compound & symmetry & case & method & remark & result \\
\hline
SnSi4Ge5 & I-4 & -0.5% uniaxial strain along [001] & GLLB-SC & - & hole effective mass (harmonic mean over directions) 0.144 m_e \\
BF$_4$Li & Cmcm & - & RPBE & doubtful & hole effective mass (harmonic mean over directions) 6.768 m_e \\
Cd$_5$S$_3$Se$_3$Zn & P3m1 & - & LDA & - & hole effective mass (harmonic mean over directions) 0.231 m_e \\
Sr2HfTiO6 & P4/mmm & +4.5% biaxial strain in the (110) plane, other dimensions held & GGA-PBE & doubtful & hole effective mass (harmonic mean over directions) 1.434 m_e \\
GeSc$_4$Te$_7$ & P$\bar{3}$m1 & - & rev-vdW-DF2 & - & hole effective mass (harmonic mean over directions) 0.370 m_e \\
InGa4N5 & I-4 & - & GGA-PBEsol & - & hole effective mass (harmonic mean over directions) 0.286 m_e; G$_{VRH}$ 92.35 GPa; Young's modulus (Voigt–Reuss–Hill average) 235.7 GPa; stiffness matrix element C11 275.1 GPa; stiffness matrix element C12 110.4 GPa \\
Cd$_6$S$_5$Se & P3m1 & - & PBE+D3(BJ) & - & hole effective mass (harmonic mean over directions) 0.354 m_e \\
InGaSSe & R3m & +3% uniaxial strain along [11-20], other dimensions held & LDA & - & hole effective mass (harmonic mean over directions) 0.167 m_e \\
AlGaO$_3$ & Cm & -0.8% biaxial strain in the (001) plane & vdW-DF-C09 & - & hole effective mass (harmonic mean over directions) 3.663 m_e \\
BaSnZr2O6 & Pmm2 & -1% biaxial strain in the (001) plane & r²SCAN & doubtful & hole effective mass (harmonic mean over directions) 2.232 m_e \\
AlAs$_4$B$_4$Sb & Cm & +4.5% shear strain between [010] and [001] & WC & - & hole effective mass (harmonic mean over directions) 0.243 m_e \\
Al$_2$B$_2$N$_3$P & Amm2 & - & GGA-PBE & doubtful: the gap is so narrow that the bands may be inverted & hole effective mass (harmonic mean over directions) 0.533 m_e \\
CaPbSn2O6 & Amm2 & at 8 GPa & GGA-PBE & - & hole effective mass (harmonic mean over directions) 1.226 m_e \\
Ge$_3$N$_8$Si$_3$ & Pm & -2.25% biaxial strain in the (001) plane, other dimensions held & GGA-PBE & - & hole effective mass (harmonic mean over directions) 1.363 m_e \\
Al$_3$As$_2$BP$_2$ & P3m1 & - & optB88-vdW & - & hole effective mass (harmonic mean over directions) 0.281 m_e; G$_{VRH}$ 50.21 GPa; Young's modulus (Voigt–Reuss–Hill average) 125.0 GPa; stiffness matrix element C11 149.4 GPa; stiffness matrix element C12 48.08 GPa \\
CaLiP & P$\bar{6}$2m & - & r2SCAN+rVV10 & - & hole effective mass (harmonic mean over directions) 0.353 m_e \\
LaS$_3$Y & P3m1 & - & GGA-PBEsol & - & hole effective mass (harmonic mean over directions) 0.405 m_e; G$_{VRH}$ 18.56 GPa; Young's modulus (Voigt–Reuss–Hill average) 50.92 GPa; stiffness matrix element C11 103.1 GPa; stiffness matrix element C12 70.19 GPa \\
LaO$_3$Sc & R$\bar{3}$c & - & PW91 & - & hole effective mass (harmonic mean over directions) 0.845 m_e \\
Li2BiNbO6 & R-3 & +1% biaxial strain in the (0001) plane & PW91 & - & hole effective mass (harmonic mean over directions) 2.160 m_e; energy relative to the unstrained structure 1.181 meV per atom; mean in-plane normal stress in the tension-positive convention 1.846 GPa \\
GeTe & - & sheet & GGA-PBE & - & hole effective mass (harmonic mean over directions) 0.146 m_e \\
AlIn$_3$N$_4$ & Pm & +0.75% biaxial strain in the (100) plane & GGA-PBEsol & - & hole effective mass (harmonic mean over directions) 0.163 m_e; energy relative to the unstrained structure 1.213 meV per atom; mean in-plane normal stress in the tension-positive convention 2.084 GPa \\
Ca$_2$MgO$_6$Zn$_3$ & R3 & -1% biaxial strain in the (0001) plane & GGA-PBEsol & - & hole effective mass (harmonic mean over directions) 2.233 m_e \\
Cu$_7$InO$_4$ & C2/m & - & revPBE & - & hole effective mass (harmonic mean over directions) 1.493 m_e \\
ScBi2AlO6 & R3 & - & GGA-PBEsol & doubtful & hole effective mass (harmonic mean over directions) 1.862 m_e \\
Cd$_2$CsF$_6$Rb & Fm$\bar{3}$m & -2% uniaxial strain along [111] & PW91 & doubtful & hole effective mass (harmonic mean over directions) 1.008 m_e \\
WMo3Te8 & Imm2 & +0.75% uniaxial strain along [001] & rVV10 & - & hole effective mass (harmonic mean over directions) 1.401 m_e; energy relative to the unstrained structure 0.486 meV per atom; longitudinal stress in uniaxial tension (+) or compression (−) 0.775 GPa \\
C$_2$IY$_3$ & P$\bar{3}$m1 & - & r²SCAN & - & hole effective mass (harmonic mean over directions) 0.498 m_e \\
WMoO6 & P4/n & -1.5% uniaxial strain along [100] & vdW-DF-cx & doubtful & hole effective mass (harmonic mean over directions) 0.960 m_e \\
Ba4Hf2ZrTiO12 & I4mm & -1.5% uniaxial strain along [100], other dimensions held & GGA-PBE & doubtful & hole effective mass (harmonic mean over directions) 1.236 m_e \\
SSeZn$_2$ & Cm & +1% biaxial strain in the (100) plane, other dimensions held & r²SCAN & - & hole effective mass (harmonic mean over directions) 0.340 m_e \\
AsIn$_3$P$_2$ & I$\bar{4}$m2 & - & GGA-PBE & - & hole effective mass (harmonic mean over directions) 0.067 m_e; G$_{VRH}$ 27.50 GPa; Young's modulus (Voigt–Reuss–Hill average) 70.32 GPa; stiffness matrix element C11 95.55 GPa; stiffness matrix element C12 23.82 GPa \\
Ge$_2$SeTe & Cm & -2% biaxial strain in the (010) plane & GLLB-SC & - & hole effective mass (harmonic mean over directions) 0.208 m_e \\